Simulation summary

compound, symmetry, functional, mass per unit volume [g/cm^3], ΔE vs. competing phases [meV/atom], atomisation energy per atom [eV/atom]
Be2GeCN4, I-4, DFT-r2SCAN, 4.32, 167, 5.29